First-principles data

| crystal | space group | case | functional | remark | upper cutoff frequency for 50% of the cumulative phonon thermal conductivity [THz] | MFP at the 50% point of the phonon thermal conductivity accumulation function [nm] |
|---|---|---|---|---|---|---|
| 4H-SiC | P63mc | Y on C's site, 4H polytype, quasi-cubic (k) C site, charge +2, 1 unpaired electron, Y relaxed off the site, no free-carrier scattering, 1e20 defects/cm³, 300 K, relaxation-time approximation | r2SCAN + T-matrix and Boltzmann transport | this method missed its lab check on dopants that give free carriers; the defect's scattering is probably a little low; leaves out scattering by the defect's spin or reorientation | 2.1 | 2300 |